Calculated properties

hexagonal LiCdGe (space group #187) by r2SCAN -> volume 19 Å³ per atom
BaInAs (space group P4/nmm), (110) surface by r²SCAN+rVV10 -> surface energy 0.4 J/m²
monoclinic Sc₅ZrN₄ (space group #12) by phonons alone in r²SCAN, at 300 K -> mean free path of electrons at 300 K in r2SCAN, with any correction for spin-orbit coupling 7.7 nm, phonon-limited resistivity at 300 K in r2SCAN, with any correction for spin-orbit coupling 35.30 μΩ cm
monoclinic LiFeGe₂O₆ (space group #15) by Boltzmann equation in the hybrid HSE06 (remark: without scattering by spins) -> ratio of the best direction's lattice thermal conductivity to the worst's at 300 K by the Boltzmann equation in HSE06 1.86, lattice thermal conductivity in its worst direction at 300 K by the Boltzmann equation in HSE06 4.26 W/(m K), mean lattice thermal conductivity in HSE06 at 300 K 5.5 W/(m K)
Mo5B3 (space group I4/mcm) by r2SCAN -> ratio of the second-greatest to the greatest of the three principal plasma energies 0.90, share of sunlight that a flat surface absorbs 33 %, transmittance of daylight through a film 10 nm thick 26 %, plasmonic quality −ε1/ε2 at 350 nm 0.00, reflectance at 350 nm 50 %, contrast of the reflectance between polarisations at 350 nm 2 points
Zn4Se3S (space group R3m), temperature: 600, bands: hse06, doping: 19 by r²SCAN's bands fitted to HSE06's (with spin-orbit coupling) -> band gap of the bands used, in HSE06 with spin-orbit coupling, negative for an overlap 2.40 eV
orthorhombic TaMoNi₆ (space group #25) by Eliashberg theory (on r²SCAN's linear response, with PBEsol's spin-orbit correction) -> Sommerfeld coefficient γ in r2SCAN, with any correction for spin-orbit coupling 15.44 mJ/(mol K²), superconducting temperature by anisotropic Eliashberg theory in r2SCAN, with any correction for spin-orbit coupling 0.0 K, electron-phonon coupling λ 0.26, superconducting temperature by isotropic Eliashberg theory 0.0 K, product of λ and the phonons' mean square energy in r2SCAN, with any correction for spin-orbit coupling 144 meV², logarithmic mean energy of the phonons that couple in r2SCAN, with any correction for spin-orbit coupling 21.2 meV
tetragonal Ga₂SiSe (space group #122) by HSE06 -> calculated band gap 1.8 eV
Nb9O21(AsO4) (space group C2), (10-1) surface by r2SCAN -> surface energy 0.9 J/m²
Sc8C3N (space group R-3m) by r2SCAN -> energy of formation -0.8 eV per atom
SrMgPd (space group Pnma) by r2SCAN -> bulk modulus 45 GPa
orthorhombic Sc₂Cu₃Al₅ (space group #36) by r2SCAN -> shear modulus 60 GPa, Young's modulus 150 GPa
spinel CuCr₂Te₄ by r2SCAN -> net moment 0.8 μB per atom [experiment: saturation moment per atom 0.704 μB (spinel, 4 K)]
monoclinic Ag₂CdGeTe₃Se (space group #8) by HSE06 -> calculated least direct gap 0.63 eV
orthorhombic BaSi₆N₈ (space group #44) by r²SCAN+rVV10 -> energy of formation -1.4 eV per atom
monoclinic HfGeVO₆ (space group #13) by r²SCAN+U -> volume 10 Å³ per atom